Calculated properties

1. tetragonal PtCdSeTe (P4/mmm): r2SCAN meta-GGA volume 22.2 Å³ per atom
2. cubic BaPbTi2O6 (Fm-3m): DFT (PBEsol) cell parameter a 7.900 Å, ρ 7.225 g/cm3, average nearest-neighbor distance ⟨dNN⟩ 2.139 Å, minimum first-shell distance around O 1.975 Å, maximum first-shell O–neighbour separation r_max 1.975 Å
3. hexagonal CoAg2Cu (P-6m2), biaxially strained by +1% in the (0001) plane: WC magnetization M 0.45 Bohr magnetons per atom
4. GaSb, freestanding sheet: DFT (PBE) average nearest-neighbor distance ⟨dNN⟩ 2.571 Å, z_max − z_min of the atomic positions 0.000 Å, cell parameter a 4.453 Å, average of the 3 shortest interatomic distances from the Sb site 2.571 Å